With PET-OMat-S (machine-learned potential), we obtain for Hf6ZnAg5 [No. 35] an energy of formation of -0.1 eV/atom.
With HSE06 hybrid DFT, we obtain for CdZnPb2Sb4 [I-4] an energy of formation of 0.0 eV/atom.